{"formula": "rhombohedral AlLaO₃", "sg": "No. 167", "case": "Mg_Al-N_O complex, charge +2, atom: Al with 4 O at 1.72 to 1.96 Å and 1 N at 1.84 Å, 1.8 Å from the defect", "xc": "r²SCAN ΔSCF", "remark": "such values missed their lab check, which had only other elements", "change in aluminum 2p binding energy from its perfect-crystal value [eV]": 0.18, "initial-state Al 2p binding-energy shift with respect to the pristine crystal [eV]": 0.20, "final-state relaxation contribution to the Al 2p BE shift from the perfect-lattice value [eV]": -0.02}
{"formula": "AlGaSb₂", "sg": "No. 115", "case": "point defect Ti_Ga, chemically ordered alloy", "xc": "HSE06", "remark": "this method missed its lab check on levels", "zero-phonon line energy E_ZPL for capture of a hole by the defect with charge -1 [eV]": 0.71, "relaxation energy for hole capture in charge state -1 [eV]": 0.08, "photoluminescence peak energy for radiative recombination of a valence-band hole with the defect in charge state -1 [eV]": 0.63, "emission bandwidth at 300 K for hole capture by a center of charge -1 [eV]": 0.15}
{"formula": "initially bare diamond(100), with symmetric dimers (2×1), then modified (added F: 7.9 per nm²)", "case": "recoil ejection of F from the surface, kick along the outward normal to the F atom, which has 1 F-C bond to the surface and is outermost, 1.01 nm² cell at 0 K, one trajectory after a recoil of 5.645 eV", "xc": "r²SCAN molecular dynamics", "perpendicular kinetic energy E_⊥ of F at 7.58 fs [eV]": 3.79, "perpendicular kinetic energy E_⊥ of F at 17.68 fs [eV]": 1.75, "perpendicular kinetic energy E_⊥ of F at 32.22 fs [eV]": 0.83, "perpendicular kinetic energy E_⊥ of F at 50.41 fs [eV]": 0.53}
{"formula": "Al₄AsSb₃", "sg": "No. 215", "case": "point defect Nb_Al, chemically ordered alloy", "xc": "HSE06", "zero-phonon line (ZPL) for electron capture at q = +1 [eV]": 1.25, "E_rel (e⁻ capture at q = +1) [eV]": 0.10, "free-to-bound emission peak (radiative electron capture, initial q = +1) [eV]": 1.15, "full width at half maximum of the emission band at 300 K for electron capture at charge +1 [eV]": 0.17}
{"formula": "LaF3(0001)", "case": "ligand transfer F* + SiBr(CH3)3 → Br* + SiF(CH3)3, which hands Br to a top La atom (originally bonded to 9 F), 1.33 nm² cell", "xc": "transition-state theory on r²SCAN+rVV10", "remark": "this method missed its lab check on barriers", "log10 of the reaction rate per free site (s⁻¹) from the gas at 1 Torr and 150 °C": -2.1, "log10 of the reaction rate per free site (s⁻¹) from the gas at 1 Torr and 250 °C": -1.7, "log10 of the reaction rate per free site (s⁻¹) from the gas at 1 Torr and 350 °C": -1.5, "log10 k_ads→TS (s⁻¹) at 150 °C, adsorbed state as reactant": 3.0, "log10 k_ads→TS (s⁻¹) at 250 °C, adsorbed state as reactant": 4.5, "log10 k_ads→TS (s⁻¹) at 350 °C, adsorbed state as reactant": 5.6}
{"formula": "polar orthorhombic ZrO₂ (space group Pca2_1) with 6.25% of the cations replaced by Ca and 12.5% by Nb", "case": "unstressed, a single quasi-random Zr₂₆Nb₄Ca₂O₆₄ supercell, uniform P reversal in which polar and spacer layers trade places", "xc": "r²SCAN+rVV10", "volume per cation site (TS) [Å^3]": 34.02, "calculated E_g (at the transition state) [eV]": 3.45}
{"formula": "SiH₃SiH₂SiH₂ adsorbed on a silicon-terminated NiSi₂(111) slab precovered with 8.7 chlorine atoms per nm²", "case": "1.15 nm² surface supercell", "xc": "rev-vdW-DF2", "remark": "the surface itself rearranges; the layer rearranges into a higher form than its reference, and a lower one may exist", "shortest Si(adsorbate)–Si(surface) bond length [Å]": 2.39, "Si–H bond distance in the adsorbate [Å]": 1.49, "maximum Si–Si bond distance in the adsorbate [Å]": 2.35}
{"formula": "β-Si₃N₄(101̄0) (4.5 NH₂/nm², 4.5 NH/nm²)", "case": "C atom (bonded to 3 H and C; one of 2 alike) of intact adsorbed ZnEt2, adsorption density 0.76 nm⁻²", "xc": "PBEsol ΔSCF on r²SCAN+rVV10 geometries", "remark": "its lab check passed, but had no case like this", "binding energy E_b of the carbon 1s level with respect to the vacuum level of the surface without adsorbates (calibrated to one measured line) [eV]": 288.63}
{"formula": "Co(CH₂N₅)₂(H₂O)₄(aq) = Co(CH₂N₅)₂(OH)(H₂O)⁻ + 2 H₂O + H⁺", "case": "ligand, in any protonation state: 5-aminotetrazolate", "xc": "r²SCAN-D4/SMD//B3LYP-D4 with no outer waters and a literature proton hydration energy", "remark": "the same calculation in ωB97M-V/SMD missed its lab check; the method's mean absolute error on like measurements is 4.0 log units", "pK_a at 25 °C": 7.7}
{"formula": "monoclinic ZrO2", "sg": "P21/c", "case": "Ge on Zr's site next to Ge on Zr's site, charge -1, spin 1/2, about C1 symmetry, nucleus: Ge with 5 O at 1.85 to 1.97 Å, part of the defect, 4.15 Å from the atom with the most spin", "xc": "HSE06", "remark": "this charge is never the stable one; the isotropic part lacks core polarization", "isotropic ⁷³Ge hyperfine constant [MHz]": -2.66, "⁷³Ge dipolar hyperfine constant T (A∥ = a_iso + 2T) [MHz]": -0.07}
{"formula": "amorphous In-Zn oxide (In:Zn = 5:1)", "case": "O atom (bonded to 4 In at 2.10 to 2.33 Å), defect-free, quenched sample 6", "xc": "r2SCAN", "remark": "such values missed their lab check; a learned potential made the glass", "oxygen-17 quadrupolar coupling C_Q [MHz]": 3.32, "asymmetry parameter η of the electric field gradient tensor": 0.26}
{"formula": "alpha-Al₂O₃", "case": "Ge_Al-Zr_Al complex, charge +1, spin 1/2, about C3 symmetry, nucleus: O with 2 Al at 1.82 to 1.83 Å and 1 Zr at 2.08 Å, 2.34 Å from the atom with the most spin, mean of 3 alike", "xc": "HSE06", "remark": "this charge is never the stable one", "¹⁷O HFC principal value A_ii (lowest in magnitude) [MHz]": -53.2, "principal component of A(¹⁷O) with the second-largest magnitude [MHz]": -53.5, "largest-magnitude principal value of the ¹⁷O hyperfine tensor [MHz]": -112, "core-polarization contribution to the ¹⁷O isotropic hyperfine coupling constant [MHz]": 15.5}